First-principles data

Q: What does r2SCAN give for Sr2Mg (I4/mmm) (remark: metallic, and in good metals electrons carry most of the heat)?
A: The B/G ratio is 1.54, the longitudinal sound velocity is 3.45 km/s, the shear sound velocity is 2.04 km/s, the average speed of sound is 2.26 km/s, the TD is 191 K and the theoretical minimum κL is 0.34 W/(m·K).

Task: estimate the r2SCAN result for CaPtAl2 (#63) (remark: metallic, and in good metals electrons carry most of the heat).
Answer: B/G ratio 1.50, longitudinal sound velocity 4.64 km/s, shear sound velocity 2.76 km/s, average speed of sound 3.06 km/s, TD 335 K and theoretical minimum κL 0.77 W/(m·K)